Task: estimate the r2SCAN result for O at the fcc Ir Σ5 (310)[001] symmetric tilt GB (one solute per 0.94 nm² of boundary area) (remark: this method missed its lab check).
Answer: impurity segregation energy from substitutional solution in bulk iridium, energetically most favourable site (negative if bound) -1.35 eV